Compound & Symmetry & System & Functional & Remark & Result \\
\hline
β-phase Si$_{3}$N$_{4}$ (0001) surface with areal densities of 6.0 NH$_{2}$/nm² and 6.0 NH/nm² & - & band of the less bonded N-H stretch of hydrogen-bonded NH2 bonded to Hf and Si (one mode per cell) at the reacting site after the step N-HfCl3* + NH3 → N-HfCl2(NH2)* + HCl (earlier: HfCl4 binds at N-H and loses Cl as HCl), 1.5 nm² surface cell & r²SCAN+rVV10 & the product may have lower forms & mean length of the stretching bonds 1.014 Å; Cartesian force constant between the bond's two atoms (along the bond) 40.3 eV/Å²; hydrogen-bond length from H to N 2.26 Å \\
bare (010) surface of NiSi (space group Pnma, b < a and b < c) & - & surface Ni atom (bonded to 4 Si, and to I and Hf of the adsorbate; 0.3 Å above the adsorbate-free surface's top heavy atom) beside intact adsorbed HfI4, surface coverage 0.89 nm⁻² & PBEsol ΔSCF on r²SCAN+rVV10 geometries & its lab check passed, but had no case like this; the thin slab distorts; the surface is metastable, as it has a lower form; partly dissociated, with a bond stretched by over 18%; at best metastable, as a reacted form is lower & core-level Ni 2p3/2 binding-energy shift (relative to the substrate's own line) -0.60 eV \\
β-Ga2O3 & C2/m & Hg on Ga's site, charge +1, spin 1, on the Ga site with 6 O at a mean 2.00 Å, about Cs symmetry, nucleus: O with 2 Ga at 1.86 to 1.97 Å and 1 Hg at 2.15 Å, 2.15 Å from the atom with the most spin, mean of 2 alike & DD-PBE0 on HSE06 geometries & - & isotropic ¹⁷O hyperfine coupling a -23.3 MHz; axial ¹⁷O hyperfine coupling b (A∥ = a + 2b) -28.1 MHz; quadrupole coupling eQVzz/h of ¹⁷O 7.76 MHz; net spin on the atom (in its Voronoi cell) 0.333 electrons \\
baddeleyite (ZrO$_{2}$) & - & gallium–hafnium defect pair ($\mathrm{Ga_{Zr}}$–$\mathrm{Hf_{Zr}}$), charge -1, atom: O with 1 Zr at 2.02 Å, 1 Hf at 2.04 Å and 1 Ga at 2.05 Å, 2.0 Å from the defect & r²SCAN ΔSCF & such values missed their lab check & core-level O 1s binding-energy shift (relative to the same site in the perfect crystal) -0.32 eV; core-level O 1s binding-energy shift (relative to the mean over O's sites in the perfect crystal) -0.55 eV; initial-state part of the O 1s shift (relative to the same site in the perfect crystal) -0.37 eV; final-state (screening) part of the O 1s shift (relative to the same site in the perfect crystal) 0.05 eV \\
zincblende SiC & - & boron–boron defect pair ($\mathrm{B_{C}}$–$\mathrm{B_{Si}}$), 3C polytype, charge +1, spin 1/2, about Cs symmetry, nucleus: C with 4 Si at 1.87 to 1.89 Å, 3.1 Å from the atom with the most spin, mean of 2 alike & r²SCAN on HSE06 geometries & probably depends on the cell's size; in a test radical the isotropic part was over 25% off the all-electron value & isotropic ¹³C hyperfine coupling a 3.35 MHz; axial ¹³C hyperfine coupling b (A∥ = a + 2b) 2.49 MHz \\
hexagonal La$_{2}$O$_{3}$ & P$\bar{3}$m1, no. 164 & lanthanum-site yttrium ($\mathrm{Y_{La}}$), charge +1, spin 1/2, about C1 symmetry, nucleus: La with 7 O at 2.30 to 2.85 Å, 2.85 Å from the atom with the most spin & r²SCAN on HSE06 geometries & - & net spin on the atom (in its Voronoi cell) 0.000 electrons \\
ordered Hf$_{0.5}$Zr$_{0.5}$O$_{2}$ & Pc, no. 7 & fluorine–yttrium defect pair ($\mathrm{F_{O}}$–$\mathrm{Y_{Hf}}$), polar orthorhombic phase, Hf and Zr in alternate (001) planes, charge +1, spin 1/2, on the O site with 2 Hf and 1 Zr at a mean 2.11 Å, about C1 symmetry, nucleus: O with 2 Zr at 2.09 to 2.16 Å and 1 Hf at 2.16 Å, 2.73 Å from the atom with the most spin & r²SCAN on HSE06 geometries & a lower, rearranged state exists; in a test radical the isotropic part was over 25% off the all-electron value & isotropic ¹⁷O hyperfine coupling a -9.18 MHz; axial ¹⁷O hyperfine coupling b (A∥ = a + 2b) -8.55 MHz \\
first Si-N hydrolysis transition state (SiCN cluster model SiF$_{3}$-NHSi(CH$_{3}$)$_{3}$, aqueous) & - & 3 further explicit waters, in pure water, associative path; at this point: Si-O forms & B3LYP-D4/C-PCM & - & Si-N distance (bond to the leaving group) 1.676 Å; magnitude of the imaginary frequency 141 cm-1; Si-O distance (forming bond) 2.288 Å; angle between the forming bond and the bond to the leaving group 84 degrees \\
Al$_{2}$O$_{3}$/Al$_{0.25}$Ga$_{0.75}$N(0001) interface & - & Al atom (bonded to 4 O at 1.77 to 1.88 Å; 2.0 Å from the defect's centre; 2.8 Å into the amorphous Al2O3 from the interface at the Ga face (0001) of Al0.25Ga0.75N) at an O vacancy (charge +1; spin moment 1 μB; 3.0 Å into the amorphous Al2O3 from the interface at the Ga face (0001) of Al0.25Ga0.75N) in a stack & r²SCAN ΔSCF on HSE06 geometries & atoms' shifts narrowly missed their lab check; one small model of the interface; the glass has partly ordered; the mean of any spin-split line; the frozen core made Al's shifts 12% off in test molecules & core-level Al 2p binding-energy shift (relative to the same atom without the defect) 0.08 eV \\
OOH adsorbed on Ir(111) precovered with 2.5 Me-amd per nm² & - & 1.61 nm² cell, Me-amd: N,N'-dimethylacetamidinate & RPBE//rev-vdW-DF2 & the same calculation in rev-vdW-DF2 missed its lab check on clean surfaces; an adsorbed state may be short-lived & formation energy (against H2O(g) and H2(g)) 3.60 eV \\
hydroxylated monoclinic HfO2(-111), with 2.3 terminal OH, 2.3 bridging OH and 2.3 H2O per nm² & - & Zr atom (in C6H18N3Zr; bonded to 3 N, and to 2 O of the surface) of the adsorbed product of the step O-H* + Zr(NMe2)4 → O-Zr(NMe2)3* + HNMe2, coverage 0.76 per nm² & HSE06 ΔSCF on r²SCAN+rVV10 geometries & not checked against measurements; the product may have lower forms; less sure for a transition metal in a compound & core-level Zr 3d5/2 binding-energy shift (relative to Zr bonded to 4 N in gaseous Zr(NMe2)4) 0.73 eV \\
zinc-blende ZnS & F-43m & H on S's site & HSE06 & this method missed its lab check & highest stable charge 1 e; lowest stable charge -1 e \\
GaAlSb2 & P-4m2 & Se on Sb's site, an ordered alloy & r²SCAN+rVV10 with HSE06 band edges + a hydrogenic model with r²SCAN's band mass & spin-orbit coupling matters here, and is left out; this method missed its lab check & transition level above valence band (+1/0) 1.08 eV; transition level below conduction band (+1/0) 0.01 eV \\
bare GaAs(110) & - & band of the Mo-Cl stretch of Cl bonded to Mo (one mode per cell) at the reacting site after the step MoO2Cl2 → MoO2Cl* + Cl*, 1.4 nm² cell & r²SCAN+rVV10 & not checked against measurements; the product may have lower forms & infrared intensity (per cell, field normal to the surface) 44 km/mol \\
rutile GeO$_{2}$ & - & germanium-site iron ($\mathrm{Fe_{Ge}}$), charge -1, spin 5/2, about D2h symmetry, nucleus: Fe with 6 O at 1.96 to 1.99 Å, part of the defect and with the most spin & r²SCAN on HSE06 geometries & - & net spin on the atom (in its Voronoi cell) 4.199 electrons \\
potassium-doped ZrO$_{2}$ in the polar Pca2_1 phase, K on 6.25% of cation sites with compensating V_O on 4.69% of O sites & - & zero stress, one Zr$_{30}$K$_{2}$O$_{61}$ special quasirandom structure (SQS) & HSE06 on r²SCAN+rVV10 geometries & not checked against measurements; a more distorted form of the stress-free polar phase is lower & calculated band gap (counting any defect levels) 5.05 eV \\
a shorted capacitor of polar (Pca21) Hf0.5Zr0.5O2 (001) between Mo(110) electrodes & - & 8 cation planes thick, ordered alloy, bcc Mo strained to fit the film, abrupt single-domain model, polarization counted from cubic fluorite, with Nb in place of all the outermost cations and 1/2 O added for each outermost cation at its top interface, at the top electrode & PBEsol with a finer k-mesh on r²SCAN+rVV10 geometries & the same calculation in r2SCAN+rVV10 missed its lab check; includes any change in the interface's bonding & change in the electron barrier on polarization switching (pointing away from the electrode minus toward it) 0.31 eV \\
AlP (F-43m) with Cd on 6.25% of the Al sites (1.5×10²¹ cm⁻³) & - & periodic array of neutral dopants, at the undoped r2SCAN lattice, no spin-orbit coupling & TASK on r²SCAN geometries & not checked against measurements & Fermi level below the valence band edge (undoped host with as many holes in rigid bands) 0.213 eV; density of states at the Fermi level (undoped host with as many holes in rigid bands) 1.1e+22 per eV per cm³ \\
bare, unpassivated amorphous Al$_{2}$O$_{3}$ & - & C atom (bonded to 3 H and N; one of 2 alike) of intact adsorbed HNMe2, surface coverage 0.90 nm⁻² & PBEsol ΔSCF on r²SCAN+rVV10 geometries & not checked against measurements; one small patch, and a learned potential made the glass & core-level C 1s binding-energy shift (relative to C bonded to 3 H and N in gaseous HNMe2) 0.79 eV \\
Al(N(CH3)2)3 adsorbed on Al-terminated RuAl(100) precovered with 1.9 chd per nm² & - & 1.61 nm² cell, chd: 1,3-cyclohexadiene & rev-vdW-DF2 & - & net Bader charge on the adsorbate -0.45 e; work function change on adsorption 0.26 eV; highest harmonic wavenumber of the adsorbate 3042 cm-1 \\
amorphous SiO$_{2}$ surface model (OH coverage = 4.1 nm⁻²) & - & band of the C-C stretch of CH bonded to two C and Hf (one mode per cell) at the reacting site before the step O-H* + (O)2Hf(C5H5)(NMe2)* → (O)3Hf(C5H5)* + HNMe2 (earlier: HfCp(NMe2)3 binds at O-H and loses NMe2 as HNMe2, then the grafted group loses NMe2 as HNMe2 to another O-H), 1.5 nm² surface cell & PBEsol & one small patch, and a learned potential made the glass & mean length of the stretching bonds 1.419 Å \\
[WO$_{3}$(C$_{9}$H$_{6}$NO)(OH)]²⁻ in aqueous solution & - & distorted octahedral, singlet, ligand bound by 1 phenolic O and 1 ring N; ligand, in any protonation state: 8-hydroxyquinolinate & B3LYP-D4/C-PCM with no outer waters & - & bond length from W to the ligand's phenolic O 2.182 Å; bond length from W to the ligand's ring N 2.395 Å; shortest bond length from W to oxo 1.782 Å; longest bond length from W to oxo 1.799 Å; bond length from W to hydroxide 2.093 Å \\
Nb$_{3}$Al & Pm$\bar{3}$n, no. 223 & freestanding 1.76-nm-thick (100)-oriented thin film, 13-atomic-layer film, mixed Al–Nb termination at each surface & r2SCAN & magnetic here, unlike the bulk, perhaps spuriously; functionals differ widely on its moments & density of states at the Fermi level 1.13 states/(eV atom) \\
Al replacing Ga near the interface of an amorphous Al$_{2}$O$_{3}$ layer on amorphous InGa$_{3}$Zn$_{2}$O$_{8}$ & - & at a depth of 1.1 Å in amorphous InGa$_{3}$Zn$_{2}$O$_{8}$ from interface 1, 4-fold coordinated by O & r2SCAN & one site in one model; shallow levels aren't counted; includes a wider rearrangement of the stack & stable charge across the gap of amorphous InGa3Zn2O8 0.00 e \\